CuCl2(001), ligand transfer Cl* + Sn(acac)2 → acac* + SnCl(acac), which hands acac to a top Cu atom (originally bonded to 4 Cl), 1.67 nm² cell by RPBE//r²SCAN+rVV10 (remark: not checked against measurements; a lower magnetic state may exist; its electronic state is in doubt) => ΔE_r between separated reactants and separated products, surface in its lowest-lying structure found 0.41 eV
reaction Al(acac)Cl2* → AlCl2* + acac* on Al/Cu-terminated η2-CuAl(001) (axes b < c < a), acac: acetylacetonate by RPBE//rev-vdW-DF2 (remark: this method puts whole depositions too far uphill) => Δ_rE for separately adsorbed species 0.41 eV
the reaction H2* → 2 H* on Al-terminated Al3Ti(110) precovered with 8.6 I per nm², 1.4 nm² cell by rev-vdW-DF2 (remark: not checked against measurements; the surface itself rearranges; the layer rearranges into a lower form than its reference; an adsorbed state may be short-lived; the layer has a lower arrangement that the search missed; the search may have missed a lower arrangement of the layer; may include a further rebuilding of the surface) => Δ_rE for separately adsorbed species -0.46 eV
reaction Rh(CH2CHCHCH2)(Cp)* + H* → Rh(CH2CHCHCH2)* + CpH* on Rh(100) by RPBE//rev-vdW-DF2 (remark: this method puts whole depositions too far uphill; an adsorbate's ring lies on the surface, and has nearly left its metal) => Δ_rE for separately adsorbed species -0.41 eV